Calculated properties

According to Boltzmann equation in r²SCAN+U, LaNiO₂(O₂) [P1̄] (remark: without scattering by spins) has a maximum-to-minimum directional phonon thermal conductivity ratio at 300 K from r²SCAN+U of 2, a lattice thermal conductivity along the least conductive direction at 300 K (r2SCAN+U) of 5.07 W m⁻¹ K⁻¹ and an orientation-averaged phonon thermal conductivity at T = 300 K from r²SCAN+U Boltzmann transport calculations of 7.17 W m⁻¹ K⁻¹. According to r²SCAN, from the elastic constants, lithium disilicate [Imm2] has a compressional wave speed in the polycrystal of 6.92 km/s, a transverse elastic wave velocity vt of the polycrystalline material of 3.85 km/s and a ΘD (elastic) of 540 K. At the r2SCAN level, rock-salt LuSe [Fm-3m] shows a root mean square Fermi velocity of 9.24 10⁵ m/s, a plasma frequency along the a axis of 6.89 eV, a plasma energy along the b direction of 6.89 eV and a c-axis plasma frequency of 6.89 eV. According to HSE06 with spin-orbit coupling where it matters, over all directions, MgZnTe2 [R3m] (carriers: electrons) has a CBM effective mass of 0.15 m_0. At the r²SCAN+U level, Ti2RuO6 [P42/mnm] shows a V/N of 10.6 Å3/atom. At the r2SCAN level, the (112̄0) surface of NaAu₂Tl [P6₃/mmc] shows an E_surf of 0.42 J m⁻². According to HSE06, RbNa₂PO₄ [Pna2₁] has a theoretical Eg of 6.16 eV. At the r²SCAN+U level, tungsten trioxide [P2₁/c] shows a density of 7.27 g cm⁻³ and an energy relative to competing phases of -57 meV atom⁻¹. When WO3 (triclinic, P-1) is measured, the density is 7.16 g/cm³. According to AMSET without the carriers' screening of phonons (r²SCAN's bands fitted to HSE06's, with spin-orbit coupling), IrSbS₃ [Pnma] (temperature: 600, bands: hse06, carriers: electrons, doping: 19) has a thermoelectric power from AMSET for 10¹⁹ electrons/cm³ at 600 K of -434 μV K⁻¹, a maximum n-type power factor at 600 K (AMSET) of 13.6 μW/(cm K²), an AMSET-calculated best-axis power factor (PF) at 600 K, maximized over electron concentration of 20.3 μW/(cm K²), a thermoelectric power factor (PF) anisotropy ratio, best/worst axis, with electron doping optimised for the best axis (AMSET, T = 600 K) of 6.5 and a peak n-type ZT at 600 K with an assumed lattice thermal conductivity of 0.59. According to r²SCAN with the gap of HSE06, with independent particles, YBi₇Mo₄O₂₄ [P1] has an imaginary part of the film's refractive index at 633 nm of 0.00 and a Re(ñ) of the film at 633 nm of 2.44. According to r2SCAN, Co₃RhSn₃Ge₃Te₆ [R3̄] (temperature: 300, carriers: electrons, doping: 19) has a thermoelectric power factor (PF) anisotropy ratio, best/worst axis, with electron doping optimised for the best axis (AMSET, T = 300 K) of 1.1, a peak n-type ZT at 300 K with an assumed lattice thermal conductivity of 0.82, an electron deformation potential of 2.4 eV, an ion-clamped dielectric constant passed to AMSET of 21.6, a static relative permittivity supplied to AMSET of 30.5 and a polar phonon effective energy ħω_eff of 24 meV. According to LDA against the same mixture relaxed again, LiSi₇B₆ [Cmce] (compare: mixture) has an E(compound) − E(competing-phase mixture) in DFT-LDA of 50 meV atom⁻¹. According to r²SCAN+rVV10, the (102) surface of CdIn₂SnP₄ [I4̄] has an E_surf of 0.84 J m⁻². According to r²SCAN+U, KVTeO₆ [Ima2] has a heat of formation of -1.85 eV per atom. According to Meep, on r²SCAN+rVV10 with the gap of HSE06, Ag₂CdSnSe₃S [Cm] has an extinction ratio of the wire grid at 365 nm of 7.5 dB and a transmission of the wire grid at 365 nm of 82 %. At the r2SCAN level, Ag₄CdSn [F4̄3m] shows a root mean square Fermi velocity of 10.94 10⁵ m/s, a plasma frequency along the a axis of 5.77 eV, a plasma energy along the b direction of 5.77 eV and a c-axis plasma frequency of 5.77 eV. At the r²SCAN+rVV10 level, TcTeSe [F4̄3m] shows a theoretical Eg of 0.07 eV. According to r²SCAN, with independent particles, Rh₇Ag₂In₈ [I4/mmm] has an imaginary part of the film's refractive index at 193 nm of 1.83, a Re(ñ) of the film at 193 nm of 2.21 and a thickness for OD 3 at 193 nm of 57 nm. According to r²SCAN, from the Fermi surface, CaCu4N2 [P42/mnm] has a mean plasma energy ħω_p of 2.87 eV. According to HSE06, Y5Bi2O6F9 [Cm] has a theoretical Eg of 4.76 eV. According to r2SCAN, the (100) surface of Zn₂VN₃ [Cmc2₁] has an ionization potential (IP) of 5.43 eV. At the r2SCAN level, the (123) surface of CsRbLuGaO₄ [I4̄] (remark: perhaps lowered by a distortion) shows an E_surf of 0.82 J m⁻². At the HSE06 level, K₄ZnSeS₂ [P1̄] shows a V/N of 29.6 Å3/atom. At the r²SCAN, for the best-conducting or the mean polarisation level, Ba2VMoO6 [Fm-3m] shows a photon energy at which the imaginary part of the interband dielectric function reaches 1 (highest-conductivity polarization or polarization average) of 0.45 eV.